Computed values

RuAgF6 (R-3) / r²SCAN / total magnetic moment per atom 0.38 Bohr magnetons per atom
Cu1 Gd1 Si1 (No. 194), -4.5% biaxial strain in the (10-10) plane / r²SCAN / total magnetic moment per atom 2.36 Bohr magnetons per atom [lab value: unstrained Cu1 Gd1 Si1 (AlB2 type, P6/mmm): saturation moment per atom = 2.3 μB]
Co4 Ni1 Pd1 (No. 156) / PBEsol / total magnetic moment per atom 1.24 Bohr magnetons per atom
langasite-type Sr3Fe3Si2SbO14, spins up-up-down / WC / total magnetic moment per atom 0.22 Bohr magnetons per atom
Fe1 Ir3 (No. 194) / LDA (VWN) (remark: not the ground state) / total magnetic moment per atom 0.56 Bohr magnetons per atom
Ag4 Co2 Ni5 (No. 8) / HSE06 / total magnetic moment per atom 0.77 Bohr magnetons per atom
Al1 Co2 In1 O8 (No. 2) / PBEsol / total magnetic moment per atom 0.33 Bohr magnetons per atom
HfFeIr2Co2Ga2 (P-4m2) / HISS / total magnetic moment per atom 0.75 Bohr magnetons per atom
Cu2 Fe1 Pd8 (No. 12), -1% biaxial strain in the (001) plane / PBEsol / total magnetic moment per atom 0.45 Bohr magnetons per atom
Cs4 Ir1 S4 (No. 12), +3% uniaxial strain along [100] / r²SCAN (remark: not the ground state) / total magnetic moment per atom 0.33 Bohr magnetons per atom
Sc3Fe2Co6Ni (R-3m) / r²SCAN / total magnetic moment per atom 1.08 Bohr magnetons per atom
Mn2 N1 Ni1 Pt1 (No. 123), at 10 GPa / TM / total magnetic moment per atom 1.49 Bohr magnetons per atom
TiCoGe (P-62m), +0.8% uniaxial strain along [0001] / TM / total magnetic moment per atom 0.08 Bohr magnetons per atom
MnFeCo2Ni4 (Pmm2) / r²SCAN / total magnetic moment per atom 1.54 Bohr magnetons per atom
Co2Ge (dicobalt germanide) (No. 62), +0.8% uniaxial strain along [010] / PBEsol (remark: doubtful) / total magnetic moment per atom 0.34 Bohr magnetons per atom
α-nickel(II) molybdate, +2.4% biaxial strain in the (100) plane / optB88-vdW / total magnetic moment per atom 0.33 Bohr magnetons per atom